Calculated properties

* WPtCd (space group P4/nmm): HSE06 elastic constant C33 206.9 GPa, elastic constant C44 19.59 GPa, Poisson's ratio (Hill average) 0.358, longitudinal speed of sound in a polycrystal 3.713 km/s, transverse speed of sound in a polycrystal 1.744 km/s, elastic Debye temperature 228.0 K